First-principles data

compound, space group, method, calculated Eg [eV]
CeMnCl6, No. 12, r2SCAN+U+rVV10, 0.76